r2SCAN gives MnPd₆Ga₅ [#65] a plasma frequency of 6.33 eV, a rms Fermi velocity of 8.04 ×10⁵ m/s, a resistivity times mean free path of 10.2 ×10⁻¹⁶ Ω m², a lowest plasma frequency of 6.13 eV, a highest plasma frequency of 6.69 eV and a resistivity times mean free path along best axis of 9.27 ×10⁻¹⁶ Ω m².
r2SCAN predicts that CaAl3 [P63/mmc] has a mean Bader basin volume (Ca) of 14.7 Å³ and a mean Bader basin volume (Al) of 22.2 Å³.
r2SCAN+rVV10 shifted to the HSE06 gap gives palladium(II) hexafluoroantimonate (PdSb₂F₁₂) [#2] a refractive index at long wavelengths of 1.55, an electronic permittivity of 2.40, a refractive index at 589 nm of 1.58, a birefringence at long wavelengths of 0.079, a birefringence at 589 nm of 0.110 and a Abbe number of 16.
r2SCAN shifted to the HSE06 gap predicts that chalcopyrite In₀.₅Ga₀.₅P has a refractive index at long wavelengths of 3.01, an electronic permittivity of 9.08, a refractive index at 589 nm of 3.44, a birefringence at long wavelengths of 0.021, a birefringence at 589 nm of 0.020 and an onset of direct absorption at 1 per μm of 2.02 eV.
r2SCAN+rVV10 predicts that CuPdCl4 [P-1] has a hole mass (at 15° from the normal to the bc plane) of 1.4 m_e, a hole mass (at 11° from c) of 4.5 m_e and a hole mass (at 9° from the normal to the ac plane) of 6.7 m_e.
r2SCAN+rVV10 gives ZnSeBr [P2/m] a volume of 26 Å³/atom.
r2SCAN shifted to the HSE06 gap predicts that K₄CrO₅ [#79] has a calculated onset above band gap of 0.38 eV, an onset of direct absorption at 10 per μm of 3.46 eV, a direct absorption at 589 nm of 0.00 per μm and an efficiency of an ideal solar cell 0.5 μm thick by direct absorption of 2.5 %.
r2SCAN+rVV10 predicts that K₂AlP₂S₇ [#12] has an electrons per atom (filled shells, K 3p) of 6.0, a band centre from the valence band top (filled shells, K 3p) of -13.02 eV, an electrons per atom (filled shells, Al 3p) of 1.7, an electrons per atom (filled shells, P 3p) of 2.9, an electrons per atom (filled shells, S 3p) of 4.7 and a band centre from the valence band top (filled shells, S 3p) of -2.45 eV.
r2SCAN gives TlAg₂(CO₃)₂ [#2] a formation energy of -0.9 eV/atom.
HSE06 predicts that CuC₁₀O₂N₂H₈S₂ [#2] has a sizes of the largest moments within atomic spheres (Cu) of 0.64 μB.
r2SCAN gives V₂RhPt₅ [#38] a shear modulus of 88.6 GPa, a Young's modulus of 238 GPa, a Poisson ratio of 0.35, a density of 16.9 g/cm³, a hydrostatic bulk modulus of 258 GPa and a universal anisotropy index of 0.33.
r2SCAN predicts that Ac₆TeO₁₂ [#148] has a hole mass (in the ab plane) of 5.0 m_e and a hole mass (along c) of 12 m_e.
r2SCAN predicts that Ag₃Ga₄ [#2] has a reflectance (450 nm) of 77 %, a reflectance (550 nm) of 76 %, a reflectance (633 nm) of 76 % and a reflectance (650 nm) of 76 %.
r2SCAN predicts that lithium gallium nitride (Li₃GaN₂) [#206] has an elastic constant (C11) of 266 GPa, an elastic constant (C12) of 29.7 GPa and an elastic constant (C44) of 85.0 GPa.
r2SCAN gives Fr₂KGa₉ [#119] a field gradient Vzz (Fr) of -16.8 ×10²¹ V/m², a field gradient's asymmetry (Fr) of 0.24, a field gradient Vzz (K) of -1.48 ×10²¹ V/m², a field gradient's asymmetry (K) of 0.00, a quadrupole coupling size (K) of 2.15 MHz and a highest NQR line (K) of 1.08 MHz.
r2SCAN predicts that Na₄AgAuAs₂ [#12] has an electron density of states mass of 0.55 m_e, an effective density of conduction states at 300 K of 1e+19 per cm³, a distance to the next conduction band of 0.19 eV, a hole mass of 0.43 m_e, a hole density of states mass of 2.2 m_e and an effective density of valence states at 300 K of 8.3e+19 per cm³.
r2SCAN gives Sc₃MgZn₈ [#160] a volume of 16 Å³/atom.
r2SCAN predicts that LiCe2Ir4Si3 [P-4m2] has a magnetisation of 0.13 T and a spin polarisation at Fermi level of 40 %.
r2SCAN gives Pd₂CuAu₄ [#12] a nearest neighbours (Pd–Au) of 2.76 Å and a nearest neighbours (Cu–Au) of 2.77 Å.
r2SCAN predicts that Mg₃Ir₂Al [#227] has a shear modulus of 65.9 GPa, a Young's modulus of 166 GPa, a Poisson ratio of 0.26, a density of 8.01 g/cm³, a hydrostatic bulk modulus of 116 GPa and a universal anisotropy index of 0.04.
r2SCAN+rVV10 predicts that Y₄InTe₂Se [#10] has a field gradient Vzz (In) of 5.20 ×10²¹ V/m², a field gradient's asymmetry (In) of 0.23, a quadrupole coupling size (In) of 97.1 MHz, a highest NQR line (In) of 16.1 MHz, a field gradient Vzz (Se) of -2.81 ×10²¹ V/m² and a field gradient's asymmetry (Se) of 0.22.
r2SCAN predicts that K₂Mg(SeO₃)₂ [#166] has an electron mass (in the ab plane) of 1.8 m_e and an electron mass (along c) of 22 m_e.
HSE06 gives Zr2RuPtSb2 [I-42d] a calculated band gap of 1.7 eV.
r2SCAN+U predicts that V5Sb(PO4)6 [P1] has an electrons per atom (filled shells, V 3d) of 3.0, a band centre from the valence band top (filled shells, V 3d) of -2.77 eV, an electrons per atom (filled shells, Sb 5s) of 1.8, a band centre from the valence band top (filled shells, Sb 5s) of -6.45 eV, an electrons per atom (filled shells, Sb 5p) of 1.3 and a band centre from the valence band top (filled shells, Sb 5p) of -5.91 eV.